Computed values

| Compound | Space group | System | Theory | Remark | Substitution energy [eV] |
|---|---|---|---|---|---|
| TaVC2 | R-3m | Mo substituting for Ta, 1 in 7 | SevenNet-l3i5 (machine-learned potential) | - | 1.35 |
| Si2CGe | P3m1 | B substituting for C (site 3 of 4), 1 in 12 | rev-vdW-DF2 | doubtful: it includes the strain energy of another functional's geometry | -1.19 |
| ordered MoS₁.₅Te₀.₅ | #156 | Bi-for-Te substitution (BiTe), substitution level 1/4 | r2SCAN | doubtful: it includes the strain energy of another functional's geometry | 1.32 |
| NiPdSi₂ | #31 | Co-for-Pd substitution (CoPd), substitution level 1/8 | r2SCAN | - | -0.15 |
| Al₄GaInAs₆ | #3 | S-for-As substitution (SAs) (next to 4 Al), substitution level 1/12 | r2SCAN | - | 0.47 |
| ordered Sn₀.₂Ge₀.₈Se₀.₄Te₀.₆ | #8 | P-for-Se substitution (PSe) (site 2 of 2), substitution level 1/6 | PBEsol | doubtful | 0.72 |
| TiRuO4 | Cmmm | In substituting for Ti, 1 in 4 | r2SCAN | - | 4.99 |
| Ta₂HfC₃ | #164 | W-for-Ta substitution (WTa), substitution level 1/8 | PBE | - | 1.63 |
| GaSc₂N₃ | #36 | Mg-for-Sc substitution (MgSc), substitution level 1/12 | PET-MAD-S 1.6 (machine-learned potential) | - | 2.74 |
| Ti3WC2 | Ima2 | B substituting for C (next to 4 Ti and 2 W), 1 in 8 | PBE | - | 0.66 |
| SnCs₄S₄ | #215 | Cl-for-S substitution (ClS), substitution level 1/16 | PBE | - | -0.87 |
| C15 Bi₂K | - | Ge-for-Bi substitution (GeBi), substitution level 1/16 | PBE | doubtful: the k-mesh, or the interpolation on it, may be too coarse | 0.78 |
| Nb₄C₂PS | #187 | B-for-C substitution (BC), 1-in-8 doping, with +2.4% equibiaxial strain parallel to (0001) | RPBE | doubtful: it includes the strain energy of another functional's geometry | -0.32 |
| TaSiAs | #129 | Nb-for-Ta substitution (NbTa), substitution level 1/8 | TPSS | doubtful: it includes the strain energy of another functional's geometry | -0.32 |
| ordered Ag₂S₀.₅Se₀.₅ | #38 | As-for-S substitution (AsS), substitution level 1/4 | PBE+D3(BJ) | doubtful: it includes the strain energy of another functional's geometry | 1.52 |
| ordered HfS₀.₅Se₁.₅ | #156 | I-for-S substitution (IS), substitution level 1/4 | SevenNet-l3i5+D3(BJ) (machine-learned potential) | - | 0.59 |